{"compound": "Zn5PdPt4", "space_group": "P4/mmm, tetragonal", "system": "(101) surface, 11.2 Å thin film", "method": "r2SCAN", "surface energy per unit area [J m-2]": 1.82}
{"compound": "Bi2Si3O9", "space_group": "P6_3/m, hexagonal", "system": "Ge(O) (next to 2 Si), sublattice concentration 1/18", "method": "PBEsol", "remark": "doubtful: the cells may differ in a second way, such as a distortion that only some of them made, so their differences needn't come from the stated change", "doped-site bond distance d_avg, averaged over the 2 nearest neighbours [Å]": 2.190}
{"compound": "InPt2Pr2", "space_group": "P4/mbm, tetragonal", "method": "PET-OMat-S (machine-learned potential)", "heat of formation [eV/atom]": -1.00}
{"compound": "marcasite-type ruthenium dinitride", "system": "Cu(Ru), sublattice concentration 1/8", "method": "r2SCAN+SOC", "remark": "doubtful: it includes the strain energy of another functional's geometry", "substitutional energy [eV]": 0.85}
{"compound": "In4HfMg3", "space_group": "C2/m, monoclinic", "system": "Zn(In), sublattice concentration 1/16", "method": "HSE06", "substitutional energy [eV]": 0.03}
{"compound": "Sc4SbTe3", "space_group": "Cmmm", "system": "Sn substituting for Sb, 1 in 4", "method": "BEEF-vdW", "remark": "doubtful: it includes the strain energy of another functional's geometry", "substitutional energy [eV]": 0.56}
{"compound": "FeCoPt4Ni2", "space_group": "I4/mmm", "system": "(100) surface, 3.8 Å film", "method": "PBEsol", "magnetic moment per atom [Bohr magnetons per atom]": 1.06}
{"compound": "Al3Ir", "space_group": "P4_2/mnm, tetragonal", "system": "(100) surface, 13.1 Å thin film", "method": "v2-sregTM", "work function φ [eV]": 4.43}